{"compound": "BaAgSn", "space_group": "P4/nmm", "system": "neutral Ag-on-Sn antisite, 24-atom cell", "method": "DFT (PBEsol)", "D(E) averaged from about 0.4 eV below to about 0.4 eV above EF [states/eV per atom]": 0.590}